DFT results

We ran PBE on TaRuNiAl (P4mm) and found that its DOS within ~0.2 eV of E$_{F}$ is 0.876 states/eV per atom and its Fermi velocity averaged over the Fermi surface is 3.121 10⁵ m/s.